Simulation summary

crystal  space group  theory  r2SCAN gap with the coupling [eV]
K₂ZnSi₄O₁₀  P2₁2₁2₁  r2SCAN with spin–orbit coupling  4.97
C₆H₁₀N₄O₆  C2/c  r2SCAN with spin–orbit coupling  4.08
RbTl₃Br₈  C2/m  r2SCAN with spin–orbit coupling  2.03
GaP₂O₆F  C2/c  r2SCAN with spin–orbit coupling  5.64